## triclinic C15H16N2O5S (P-1)
r²SCAN+rVV10 results
formation energy: -0.25 eV/atom

## triclinic SrHf15O31 (P1)
DFT (r2SCAN) results
elastic tensor component C11: 295 GPa
elastic tensor component C12: 138 GPa
elastic tensor component C13: 160 GPa
elastic tensor component C22: 260 GPa
elastic tensor component C23: 155 GPa
elastic tensor component C33: 360 GPa

## Hf4NiPt (I422)
DFT (r2SCAN) results
spectral reflectance R(λ) at 450 nm: 55 %
spectral reflectance R(λ) at 550 nm: 57 %
spectral reflectance R(λ) at 633 nm: 60 %
spectral reflectance R(λ) at 650 nm: 61 %

## CaMgPtGa (Amm2)
DFT (r2SCAN) results
magnitude of the Ga quadrupole coupling constant: 11.0 MHz
highest ν_NQR(Ga): 5.67 MHz

## monoclinic Ba3Sr2Ir (C2/c)
r²SCAN+rVV10 results
formation energy: -0.10 eV/atom

## KSm(SO4)2 (P-1)
hybrid DFT (HSE06) results
remark: 4f levels left out
calculated lowest direct bandgap: 7.51 eV

## monoclinic CaSc5Ga6 (C2/m)
DFT (r2SCAN) results
mean Bader effective charge Q_B of Ca: 1.24 e
mean Bader effective charge Q_B of Sc: 1.38 e
mean Bader effective charge Q_B of Ga: -1.36 e

## tetragonal TiPd6Al (P4/mmm)
DFT (r2SCAN) results
free-carrier plasma frequency: 3.26 eV
root-mean-square Fermi velocity: 3.73 ×10⁵ m/s
resistivity–mean free path product (ρλ): 20.4 ×10⁻¹⁶ Ω m²
minimum plasma frequency: 2.76 eV
ω_p,max: 3.48 eV
resistivity–mean free path product along the best axis: 19.0 ×10⁻¹⁶ Ω m²